Relaxed structures from a DFT study of Ru substituting for Sc at the Σ3 (112)[1-10] symmetric tilt grain boundary in L12 Al3Sc

They can include metastable forms and reference structures, such as a clean host or a free molecule. Learned potentials proposed many of the starting structures, and made any amorphous part.

A periodic cell (Al180RuSc59), relaxed in r2SCAN with the first 40 atoms held:
240
Lattice="11.5587 7.0782 0 -11.5587 7.0782 0 0 0 25.6101" pbc="T T T"
Sc 0 2.244 0.125
Sc 0 9.322 0.125
Al -7.167 4.613 0.354
Al -4.392 4.613 0.354
Al 4.392 4.613 0.354
Al 7.167 4.613 0.354
Al -1.486 4.699 0.416
Al 1.485 4.699 0.416
Al -1.486 11.777 0.416
Al 1.485 11.777 0.416
Sc -2.957 2.21 0.86
Sc 2.957 2.21 0.86
Al -5.78 9.195 0.866
Al 5.779 9.195 0.866
Sc -2.957 9.288 0.86
Sc 2.957 9.288 0.86
Al -10.169 7.025 1.826
Al -1.39 7.025 1.826
Al 1.39 7.025 1.826
Al 10.169 7.025 1.826
Al -7.186 6.944 1.862
Al -4.374 6.944 1.862
Al 4.373 6.943 1.862
Al 7.185 6.943 1.862
Al -5.78 4.835 23.697
Sc -2.883 4.805 23.654
Sc 2.883 4.805 23.654
Al 5.779 4.835 23.697
Sc -2.883 11.883 23.654
Sc 2.883 11.883 23.654
Al 0 4.733 23.753
Al 0 11.811 23.753
Al -9.997 7.127 24.718
Al -1.562 7.127 24.718
Al 1.562 7.127 24.718
Al 9.997 7.127 24.718
Al -7.208 7.172 24.718
Al -4.351 7.172 24.718
Al 4.351 7.172 24.718
Al 7.208 7.172 24.718
Al 2.902 4.579 2.746
Al -2.9 11.658 2.747
Al 2.902 11.661 2.75
Sc -5.778 4.572 2.785
Al -2.899 4.581 2.751
Sc 0.001 4.625 2.785
Sc 5.781 4.569 2.783
Sc 0.001 11.702 2.785
Al -1.421 2.229 3.412
Al 1.425 2.229 3.413
Al -1.423 9.305 3.413
Al 1.423 9.309 3.413
Al -7.22 9.287 3.478
Al -4.337 9.288 3.48
Al 4.336 9.288 3.471
Al 7.225 9.29 3.472
Sc -8.671 6.981 4.368
Al -5.778 6.976 4.368
Sc -2.885 6.982 4.37
Al -0.002 6.997 4.356
Sc 2.883 6.98 4.36
Al 5.781 6.978 4.356
Sc 8.68 6.98 4.361
Al 0.006 14.075 4.357
Al -7.222 4.633 5.242
Al -4.332 4.633 5.241
Al -1.443 4.64 5.234
Al 1.448 4.636 5.228
Al 4.336 4.627 5.232
Al 7.228 4.626 5.231
Al -1.442 11.716 5.229
Al 1.448 11.718 5.232
Al -2.877 2.276 5.991
Sc 0.007 2.276 5.988
Al 2.889 2.271 6.008
Sc -5.777 9.334 6.02
Al -2.885 9.347 6.008
Sc 5.782 9.339 6.001
Sc -0.004 9.354 5.988
Al 2.881 9.356 5.992
Al -10.109 6.992 6.885
Al -7.224 6.98 6.887
Al -4.331 6.98 6.888
Al -1.445 6.994 6.886
Al 1.437 6.992 6.874
Al 4.328 6.981 6.856
Al 7.236 6.982 6.856
Al 10.127 6.992 6.874
Al -5.777 4.624 7.776
Sc -2.892 4.641 7.784
Al 0.001 4.643 7.758
Sc 2.895 4.638 7.758
Al 5.782 4.623 7.757
Sc -2.889 11.715 7.758
Al 0.003 11.721 7.757
Sc 2.898 11.719 7.783
Al -1.422 2.275 8.49
Al 1.449 2.278 8.515
Al -7.225 9.34 8.518
Al -4.33 9.338 8.52
Al 4.327 9.328 8.47
Al 7.236 9.328 8.473
Al -1.444 9.355 8.514
Al 1.428 9.354 8.49
Sc 5.781 6.992 9.32
Al -8.648 6.998 9.418
Sc -5.778 6.994 9.385
Al -2.907 6.999 9.42
Sc -0.005 7.011 9.412
Al 2.9 6.984 9.377
Al 8.663 6.983 9.377
Sc 0.009 14.089 9.412
Al -1.489 4.725 10.381
Al 1.508 4.726 10.383
Al 4.369 4.699 10.43
Al 7.197 4.701 10.426
Al -1.501 11.804 10.382
Al 1.496 11.803 10.38
Al -7.201 4.709 10.535
Al -4.35 4.71 10.537
Sc -2.879 2.305 10.855
Sc 2.913 2.324 10.928
Sc -2.908 9.403 10.928
Sc 2.886 9.384 10.855
Al 5.782 9.354 10.892
Al 0.015 2.371 10.965
Al -5.777 9.377 11.012
Al -0.01 9.45 10.964
Al 4.341 7.03 11.886
Al 7.221 7.028 11.885
Al -9.996 7.061 11.927
Al -1.562 7.058 11.928
Al 1.535 7.069 11.908
Al 10.029 7.066 11.908
Al -7.197 7.047 11.969
Al -4.36 7.046 11.971
Sc -0.001 4.84 12.925
Sc 0.007 11.916 12.924
Al -1.488 2.395 13.236
Al 1.495 9.473 13.237
Al 4.391 9.563 13.17
Al 7.173 9.559 13.17
Al 1.496 2.388 13.274
Al -1.49 9.463 13.273
Al -7.08 9.66 13.362
Al -4.48 9.658 13.366
Al 5.78 5.054 13.522
Sc 2.923 4.919 13.575
Sc -2.919 11.994 13.576
Al -5.78 4.945 13.685
Sc -2.96 4.885 13.674
Sc 2.96 11.964 13.676
Al -10.155 7.132 14.639
Al -1.4 7.132 14.64
Al 1.387 7.131 14.631
Al 10.175 7.132 14.631
Al 4.371 7.203 14.649
Al 7.19 7.201 14.648
Al -7.178 7.197 14.686
Al -4.384 7.201 14.69
Sc -0.001 2.439 15.6
Al -2.904 2.496 15.557
Al 2.981 2.484 15.564
Sc 0.003 9.518 15.599
Sc 5.781 9.543 15.595
Al -2.981 9.562 15.563
Al 2.905 9.573 15.558
Ru -5.798 9.117 15.736
Al 4.416 4.747 16.119
Al 7.146 4.744 16.119
Al -1.419 4.836 16.217
Al 1.46 4.821 16.182
Al -1.459 11.896 16.185
Al 1.42 11.913 16.218
Al -7.218 4.84 16.281
Al -4.34 4.842 16.28
Al 5.78 7.13 17.12
Sc 2.895 7.156 17.143
Sc 8.665 7.158 17.142
Al 0 0.076 17.159
Al -5.779 7.116 17.193
Sc -8.674 7.151 17.167
Sc -2.884 7.15 17.167
Al 0 7.155 17.158
Al -1.444 2.435 18.028
Al 1.474 2.434 18.015
Al -7.183 9.514 17.978
Al -4.38 9.514 17.971
Al -1.476 9.512 18.014
Al 1.444 9.511 18.029
Al 4.33 9.515 18.034
Al 7.227 9.515 18.034
Al 2.905 4.777 18.744
Al -2.907 11.852 18.74
Sc -5.78 4.808 18.812
Al -2.873 4.792 18.792
Sc 0.027 4.794 18.762
Sc 5.778 4.827 18.782
Sc -0.027 11.871 18.76
Al 2.872 11.871 18.788
Al 4.329 7.17 19.644
Al 7.227 7.171 19.643
Al -10.123 7.169 19.667
Al -7.23 7.183 19.657
Al -4.329 7.184 19.656
Al -1.438 7.168 19.668
Al 1.444 7.167 19.661
Al 10.114 7.169 19.662
Al 0.004 2.442 20.545
Al -5.78 9.547 20.505
Al -0.005 9.521 20.544
Sc -2.895 2.447 20.563
Sc 2.898 2.452 20.554
Sc -2.9 9.53 20.554
Sc 2.892 9.526 20.562
Al 5.778 9.546 20.555
Al -7.23 4.844 21.278
Al -4.329 4.843 21.277
Al -1.425 4.816 21.28
Al 1.439 4.817 21.275
Al 4.333 4.836 21.269
Al 7.225 4.836 21.266
Al -1.441 11.895 21.275
Al 1.425 11.896 21.279
Sc -5.778 7.205 22.131
Sc 5.78 7.192 22.129
Sc -0.003 0.087 22.205
Al -8.657 7.196 22.186
Al -2.902 7.196 22.185
Sc 0.002 7.165 22.207
Al 2.904 7.19 22.182
Al 8.654 7.19 22.181
Al -1.492 2.379 23.17
Al 1.492 2.38 23.171
Al -1.494 9.459 23.172
Al 1.49 9.457 23.171
Al -7.201 9.493 23.284
Al -4.359 9.494 23.283
Al 4.358 9.489 23.27
Al 7.199 9.489 23.275

A periodic cell (Al180RuSc59), relaxed in r2SCAN with the first 40 atoms held:
240
Lattice="11.5587 7.0782 0 -11.5587 7.0782 0 0 0 25.6101" pbc="T T T"
Sc 0 2.244 0.125
Sc 0 9.322 0.125
Al -7.167 4.613 0.354
Al -4.392 4.613 0.354
Al 4.392 4.613 0.354
Al 7.167 4.613 0.354
Al -1.486 4.699 0.416
Al 1.485 4.699 0.416
Al -1.486 11.777 0.416
Al 1.485 11.777 0.416
Sc -2.957 2.21 0.86
Sc 2.957 2.21 0.86
Al -5.78 9.195 0.866
Al 5.779 9.195 0.866
Sc -2.957 9.288 0.86
Sc 2.957 9.288 0.86
Al -10.169 7.025 1.826
Al -1.39 7.025 1.826
Al 1.39 7.025 1.826
Al 10.169 7.025 1.826
Al -7.186 6.944 1.862
Al -4.374 6.944 1.862
Al 4.373 6.943 1.862
Al 7.185 6.943 1.862
Al -5.78 4.835 23.697
Sc -2.883 4.805 23.654
Sc 2.883 4.805 23.654
Al 5.779 4.835 23.697
Sc -2.883 11.883 23.654
Sc 2.883 11.883 23.654
Al 0 4.733 23.753
Al 0 11.811 23.753
Al -9.997 7.127 24.718
Al -1.562 7.127 24.718
Al 1.562 7.127 24.718
Al 9.997 7.127 24.718
Al -7.208 7.172 24.718
Al -4.351 7.172 24.718
Al 4.351 7.172 24.718
Al 7.208 7.172 24.718
Al -2.897 4.572 2.746
Al 2.901 4.573 2.744
Al 2.907 11.649 2.743
Al -2.898 11.651 2.737
Sc -5.776 4.563 2.778
Sc 0.003 4.617 2.78
Sc 5.779 4.562 2.775
Sc 0.007 11.692 2.774
Al -1.418 2.221 3.405
Al 1.426 2.223 3.409
Al -1.416 9.296 3.404
Al 1.431 9.298 3.409
Al -7.221 9.279 3.467
Al -4.332 9.28 3.467
Al 4.341 9.277 3.47
Al 7.226 9.281 3.47
Sc 8.68 6.968 4.349
Al 0.007 14.062 4.345
Sc -8.668 6.967 4.355
Al -5.776 6.96 4.354
Sc -2.879 6.967 4.357
Al 0.006 6.981 4.351
Sc 2.887 6.967 4.36
Al 5.782 6.964 4.351
Al -7.215 4.613 5.231
Al -4.326 4.612 5.231
Al -1.44 4.624 5.226
Al 1.445 4.625 5.225
Al 4.333 4.61 5.222
Al 7.228 4.612 5.21
Al -1.432 11.698 5.204
Al 1.461 11.695 5.214
Al -2.875 2.256 5.981
Sc 0.008 2.258 5.976
Al 2.89 2.256 5.989
Sc -5.773 9.315 5.992
Al -2.872 9.328 5.974
Sc 0.012 9.332 5.97
Al 2.891 9.332 5.993
Sc 5.784 9.316 6.002
Al 7.234 6.961 6.844
Al 10.133 6.976 6.846
Al -10.101 6.967 6.862
Al -7.218 6.955 6.862
Al -4.32 6.953 6.862
Al -1.43 6.964 6.874
Al 1.444 6.967 6.878
Al 4.334 6.951 6.864
Al 5.787 4.596 7.727
Sc -2.878 11.693 7.692
Al 0.02 11.694 7.725
Al -5.77 4.596 7.762
Sc -2.887 4.609 7.771
Al 0.004 4.622 7.759
Sc 2.893 4.61 7.764
Sc 2.912 11.686 7.764
Al -1.425 2.244 8.475
Al 1.448 2.247 8.481
Al -7.212 9.311 8.476
Al -4.318 9.308 8.456
Al -1.416 9.331 8.464
Al 1.44 9.329 8.487
Al 4.335 9.296 8.481
Al 7.235 9.293 8.473
Sc 5.795 6.943 9.347
Al 8.677 6.937 9.355
Al -8.636 6.955 9.387
Sc -5.761 6.967 9.351
Al -2.893 6.957 9.392
Sc 0.002 6.992 9.429
Al 2.911 6.955 9.394
Sc 0.027 14.062 9.377
Al 7.195 4.628 10.248
Al -1.435 11.752 10.219
Al -1.497 4.694 10.406
Al 1.499 4.692 10.39
Al 1.51 11.774 10.377
Al -7.187 4.665 10.492
Al -4.348 4.665 10.51
Al 4.356 4.658 10.491
Sc -2.889 2.242 10.849
Sc -2.867 9.38 10.831
Al 0.005 2.346 10.944
Sc 2.906 2.27 10.857
Sc 2.883 9.35 10.863
Al 5.783 9.329 10.901
Al -5.734 9.359 10.909
Al -0.019 9.45 10.971
Al 10.069 7.069 11.844
Al 7.246 6.931 11.92
Al -9.991 7.021 11.911
Al -7.19 6.993 11.93
Al -4.335 7.009 11.917
Al -1.558 7.045 11.923
Al 1.57 7.035 11.936
Al 4.385 6.961 11.941
Sc -0.113 11.924 12.907
Sc 0.003 4.839 12.96
Al -1.495 2.344 13.222
Al 1.492 2.365 13.227
Al 1.46 9.482 13.236
Al 4.396 9.532 13.178
Al 7.177 9.466 13.173
Al -7.111 9.565 13.161
Al -4.312 9.728 13.186
Al -1.561 9.552 13.268
Sc -2.973 4.859 13.648
Sc 2.997 4.866 13.668
Al -5.785 4.956 13.663
Al 5.883 4.979 13.744
Sc 2.945 11.944 13.656
Ru -3.104 11.818 14.285
Al 10.074 6.999 14.553
Al -10.243 7.094 14.612
Al 1.39 7.133 14.638
Al -1.407 7.158 14.623
Al -4.363 7.263 14.633
Al 7.24 7.138 14.665
Al -7.192 7.22 14.665
Al 4.414 7.198 14.682
Al -2.904 2.478 15.54
Sc -0.01 2.444 15.58
Al 2.903 2.514 15.55
Sc 0.011 9.524 15.609
Sc -5.782 9.6 15.606
Al -2.907 9.603 15.6
Al 2.902 9.587 15.555
Sc 5.788 9.582 15.592
Al -1.426 4.856 16.198
Al 1.419 4.857 16.21
Al -1.434 11.917 16.244
Al 1.411 11.93 16.212
Al -7.227 4.878 16.267
Al -4.342 4.883 16.262
Al 4.33 4.879 16.304
Al 7.195 4.867 16.393
Al -0.019 0.075 17.136
Sc -8.697 7.188 17.146
Al -5.791 7.194 17.153
Sc -2.894 7.196 17.156
Al -0.004 7.165 17.159
Sc 2.885 7.191 17.166
Al 5.779 7.19 17.177
Sc 8.673 7.188 17.194
Al -1.451 2.449 18.024
Al 1.436 2.454 18.023
Al -7.241 9.541 18.041
Al -1.445 9.529 18.045
Al 1.445 9.529 18.04
Al 4.329 9.546 18.035
Al 7.225 9.541 18.039
Al -4.348 9.541 18.063
Sc -5.782 4.841 18.798
Al -2.886 4.824 18.787
Sc -0.008 4.815 18.777
Al 2.872 4.825 18.799
Sc 5.765 4.841 18.831
Al -2.885 11.897 18.819
Sc -0.004 11.896 18.781
Al 2.877 11.905 18.79
Al -10.126 7.188 19.67
Al -7.242 7.2 19.662
Al -4.332 7.2 19.665
Al -1.445 7.186 19.675
Al 1.434 7.186 19.678
Al 4.32 7.205 19.673
Al 7.227 7.207 19.682
Al 10.117 7.19 19.682
Sc -2.895 2.472 20.573
Al -0.004 2.46 20.555
Sc 2.885 2.47 20.573
Sc -2.897 9.543 20.581
Al -0.002 9.539 20.56
Sc 2.891 9.549 20.574
Al -5.788 9.565 20.567
Al 5.777 9.568 20.562
Al -1.436 4.835 21.284
Al 1.426 4.836 21.285
Al -7.231 4.86 21.276
Al -4.331 4.861 21.275
Al 4.322 4.86 21.286
Al 7.225 4.858 21.286
Al -1.431 11.911 21.288
Al 1.431 11.914 21.284
Sc -5.782 7.207 22.142
Sc 5.776 7.21 22.148
Sc -0.002 0.099 22.213
Al -8.659 7.203 22.189
Al -2.905 7.2 22.191
Sc -0.003 7.177 22.213
Al 2.9 7.204 22.193
Al 8.654 7.205 22.194
Al -1.496 2.384 23.182
Al 1.492 2.383 23.181
Al -1.495 9.462 23.183
Al 1.492 9.463 23.182
Al -7.203 9.494 23.293
Al -4.363 9.496 23.291
Al 4.356 9.496 23.294
Al 7.197 9.496 23.293

A periodic cell (Al180RuSc59), relaxed in r2SCAN with the first 40 atoms held:
240
Lattice="11.5587 7.0782 0 -11.5587 7.0782 0 0 0 25.6101" pbc="T T T"
Sc 0 2.244 0.125
Sc 0 9.322 0.125
Al -7.167 4.613 0.354
Al -4.392 4.613 0.354
Al 4.392 4.613 0.354
Al 7.167 4.613 0.354
Al -1.486 4.699 0.416
Al 1.485 4.699 0.416
Al -1.486 11.777 0.416
Al 1.485 11.777 0.416
Sc -2.957 2.21 0.86
Sc 2.957 2.21 0.86
Al -5.78 9.195 0.866
Al 5.779 9.195 0.866
Sc -2.957 9.288 0.86
Sc 2.957 9.288 0.86
Al -10.169 7.025 1.826
Al -1.39 7.025 1.826
Al 1.39 7.025 1.826
Al 10.169 7.025 1.826
Al -7.186 6.944 1.862
Al -4.374 6.944 1.862
Al 4.373 6.943 1.862
Al 7.185 6.943 1.862
Al -5.78 4.835 23.697
Sc -2.883 4.805 23.654
Sc 2.883 4.805 23.654
Al 5.779 4.835 23.697
Sc -2.883 11.883 23.654
Sc 2.883 11.883 23.654
Al 0 4.733 23.753
Al 0 11.811 23.753
Al -9.997 7.127 24.718
Al -1.562 7.127 24.718
Al 1.562 7.127 24.718
Al 9.997 7.127 24.718
Al -7.208 7.172 24.718
Al -4.351 7.172 24.718
Al 4.351 7.172 24.718
Al 7.208 7.172 24.718
Al -2.899 4.573 2.745
Al 2.902 4.578 2.749
Al 2.901 11.65 2.744
Al -2.899 11.657 2.75
Sc -5.778 4.562 2.783
Sc 0.003 4.619 2.783
Sc 5.78 4.574 2.798
Sc -0.002 11.695 2.782
Al -1.425 2.219 3.409
Al 1.419 2.221 3.412
Al -1.42 9.298 3.413
Al 1.425 9.297 3.412
Al -7.222 9.282 3.472
Al -4.337 9.283 3.474
Al 4.336 9.275 3.471
Al 7.225 9.277 3.473
Sc -8.675 6.967 4.358
Al -5.78 6.966 4.353
Sc -2.883 6.968 4.36
Al 0.007 6.984 4.357
Sc 2.891 6.968 4.373
Al 5.78 6.964 4.389
Sc 8.669 6.969 4.373
Al -0.004 14.061 4.357
Al -7.226 4.618 5.232
Al -4.329 4.619 5.231
Al -1.441 4.626 5.227
Al 1.449 4.623 5.232
Al -1.449 11.701 5.231
Al 1.445 11.704 5.226
Al 4.343 4.627 5.256
Al 7.219 4.628 5.256
Al -2.899 2.252 6.008
Sc -0.022 2.251 5.985
Al 2.878 2.254 5.992
Sc -5.779 9.325 6.002
Al -2.877 9.332 5.989
Sc 0.022 9.332 5.985
Al 2.902 9.329 6.009
Sc 5.781 9.349 5.968
Al -10.125 6.971 6.869
Al -7.233 6.958 6.859
Al -4.326 6.959 6.859
Al -1.431 6.974 6.869
Al 1.474 6.968 6.888
Al 4.392 6.958 6.939
Al 7.165 6.96 6.944
Al 10.086 6.97 6.888
Al 0.009 4.623 7.747
Al -0.006 11.701 7.749
Al -5.777 4.573 7.764
Sc -2.89 4.62 7.761
Sc 2.893 4.604 7.766
Al 5.78 4.596 7.796
Sc -2.888 11.682 7.764
Sc 2.893 11.694 7.764
Al -1.453 2.239 8.473
Al 1.433 2.24 8.469
Al -7.229 9.289 8.463
Al -4.33 9.292 8.463
Al -1.433 9.318 8.468
Al 1.456 9.318 8.475
Al 4.374 9.255 8.485
Al 7.192 9.261 8.487
Ru 5.734 6.622 9.32
Sc -5.779 6.931 9.332
Al -8.656 6.96 9.376
Al -2.901 6.965 9.376
Sc 0.02 6.989 9.402
Al 3.024 6.962 9.403
Al 8.52 6.968 9.403
Sc -0.019 14.066 9.402
Al -1.49 4.716 10.35
Al 1.527 4.72 10.379
Al -1.53 11.804 10.376
Al 1.495 11.792 10.356
Al -7.185 4.644 10.484
Al -4.368 4.649 10.483
Al 4.377 4.678 10.473
Al 7.169 4.687 10.458
Sc 2.888 2.289 10.835
Al 5.784 9.132 10.814
Sc -2.89 9.374 10.834
Sc -2.848 2.317 10.851
Al 0.007 2.356 10.931
Al -5.781 9.332 10.873
Al -0.008 9.437 10.931
Sc 2.856 9.387 10.852
Al -9.989 7.035 11.894
Al -7.205 6.987 11.903
Al -4.354 6.987 11.902
Al -1.574 7.036 11.893
Al 1.607 7.031 11.894
Al 4.376 6.978 11.868
Al 7.178 6.979 11.866
Al 9.954 7.032 11.891
Sc 0.001 4.834 12.891
Sc -0.004 11.914 12.891
Al 4.409 9.51 13.122
Al 7.152 9.511 13.123
Al -1.473 2.37 13.214
Al 1.487 2.377 13.208
Al -7.166 9.525 13.15
Al -4.395 9.523 13.151
Al -1.486 9.455 13.207
Al 1.472 9.45 13.214
Sc -2.966 4.843 13.63
Al -5.781 4.941 13.635
Sc 2.965 4.867 13.616
Al 5.778 4.979 13.595
Sc -2.97 11.946 13.613
Sc 2.962 11.92 13.631
Al -10.18 7.116 14.607
Al -1.381 7.119 14.606
Al 1.403 7.126 14.615
Al 10.156 7.125 14.613
Al -7.186 7.202 14.648
Al -4.374 7.201 14.647
Al 4.378 7.211 14.657
Al 7.181 7.21 14.658
Al -2.903 2.491 15.535
Al 2.9 2.501 15.533
Al -2.904 9.581 15.532
Al 2.9 9.568 15.535
Sc -0.002 2.451 15.573
Sc -0.002 9.532 15.573
Sc -5.781 9.592 15.566
Sc 5.779 9.588 15.563
Al -1.425 4.846 16.198
Al 1.423 4.855 16.19
Al -1.426 11.932 16.193
Al 1.423 11.925 16.197
Al -7.226 4.865 16.256
Al -4.334 4.865 16.254
Al 4.331 4.874 16.254
Al 7.226 4.875 16.253
Al -0.002 0.087 17.143
Sc -8.677 7.18 17.144
Al -5.78 7.188 17.141
Sc -2.884 7.181 17.143
Al -0.001 7.165 17.143
Al 5.779 7.194 17.148
Sc 2.882 7.183 17.159
Sc 8.675 7.184 17.158
Al 1.444 2.448 18.016
Al -1.448 2.454 18.016
Al -7.228 9.539 18.018
Al -4.334 9.54 18.019
Al -1.448 9.53 18.015
Al 1.445 9.531 18.017
Al 4.329 9.541 18.021
Al 7.226 9.542 18.022
Sc -5.781 4.838 18.789
Al -2.881 4.82 18.783
Sc 0.001 4.815 18.77
Al 2.882 4.818 18.779
Sc 5.778 4.837 18.788
Al -2.884 11.895 18.78
Sc -0.002 11.894 18.771
Al 2.88 11.899 18.784
Al -10.12 7.185 19.664
Al -7.232 7.199 19.654
Al -4.327 7.199 19.653
Al -1.441 7.186 19.663
Al 1.438 7.185 19.667
Al 4.327 7.199 19.657
Al 7.231 7.199 19.656
Al 10.118 7.186 19.667
Al -0.001 2.457 20.546
Al -0.001 9.536 20.546
Al -5.78 9.564 20.546
Al 5.779 9.565 20.546
Sc -2.895 2.467 20.563
Sc 2.892 2.466 20.559
Sc -2.894 9.544 20.558
Sc 2.892 9.545 20.564
Al -1.433 4.833 21.278
Al 1.431 4.832 21.279
Al -7.23 4.858 21.272
Al -4.329 4.858 21.27
Al 4.329 4.856 21.272
Al 7.23 4.856 21.269
Al -1.433 11.909 21.279
Al 1.432 11.912 21.279
Sc -5.778 7.208 22.136
Sc 5.779 7.207 22.135
Sc -0.001 0.096 22.207
Al -8.656 7.201 22.184
Al -2.902 7.201 22.183
Sc 0.001 7.174 22.205
Al 2.902 7.201 22.186
Al 8.655 7.201 22.186
Al -1.494 2.383 23.175
Al 1.493 2.382 23.173
Al -1.494 9.461 23.172
Al 1.491 9.461 23.174
Al -7.2 9.494 23.278
Al -4.36 9.495 23.277
Al 4.357 9.493 23.285
Al 7.199 9.494 23.283
